First-principles data

The (101) surface of LaMn2Si2B [P4/mmm] (ending in half a plane of MnB over Si) was studied in DFT-r2SCAN, where its atom-projected moment m of the Mn atoms closest to the surface equals 3.07 Bohr magnetons.

Nb incorporated on the Mo sublattice (NbMo) in orthorhombic Al$_{2}$Mo$_{3}$O$_{12}$ (on the 8d position, fractional coordinates 0.15, 0.1, 0.38) was studied in r2SCAN with HSE06 band edges, where its emission bandwidth at room temperature for electron capture by a center of charge 0 equals 0.66 eV.

A random solid solution of Hg$_{0.867}$V$_{0.133}$Se [F-43m] was studied in r2SCAN+rVV10, where its energy of mixing equals 2.5 meV per atom, its mixing enthalpy interaction parameter equals 0.042 eV per shared site, its total spin moment per atom equals 0.19 Bohr magnetons per atom, its ρ$_{calc}$ equals 7.60 g/cm^3 and its V/V$_{Vegard}$ − 1 equals 0.4 %.

Within r2SCAN+rVV10 with HSE06 band edges, Ag incorporated on the Cd sublattice (AgCd) in CdS [P6$_{3}$mc] (Wyckoff site 2b, x = 1/3, y = 2/3, z = 0.83) (remark: further charges may be stable) is found to have a number of unpaired electrons in the 0 charge state of 1 and a number of unpaired electrons in the -1 charge state of 0.00.

Within DFT-r2SCAN, the (001) facet of Yb$_{2}$Cr$_{2}$C$_{3}$ [C2/m] (terminated by Yb over C) is found to have an E$_{surf}$ of 1.24 J m⁻².

Migration of the C$_\text{N}$–Vac$_\text{N}$ pair in BN [F-43m] (zinc-blende, neutral) was studied in DFT-HSE06, where its migration barrier in all three dimensions equals 7.28 eV and its highest transition state energy for dopant hopping equals 6.79 eV.

Within r2SCAN with HSE06 band edges, S vacancy in BiAl2S4 [P4/nnc] is found to have a ZPL energy for hole capture by the +1 charge state of 2.11 eV, a Franck-Condon shift d$_{FC}$ for capture of a hole by a center of charge +1 of 1.02 eV, a mean phonon energy of the q → q + 1 hole-capture transition with q = +1 of 22 meV, a Huang–Rhys factor (lower bound) for hole capture in the +1 charge state of 45.9, a classical activation barrier to radiationless hole capture at a centre of charge +1 of 0.29 eV and a luminescence band maximum for radiative capture of a hole by the defect with charge +1 of 1.09 eV.

Within r2SCAN+rVV10, the (101) facet of La$_{2}$S$_{3}$ [Pnma] (terminated by La (out of LaS) over S (out of LaS) and S) is found to have a mean in-plane tensile surface stress of 0.0 N/m.